DFT results

According to DFT (PBEsol), Ti2CN in R-3m has a phonon-limited resistivity at 300 K along the best direction of 11.69 μΩ cm, a ratio of the highest to the lowest resistivity by direction of 1.02, a phonon-limited resistivity at 77 K by Ziman's formula of 0.48 μΩ cm, a rise of the phonon-limited resistivity with temperature at 300 K of 0.509 % per K, a Drude lifetime of the electrons at 300 K of 10.5 fs and a plasma energy in PBEsol of 6.28 eV.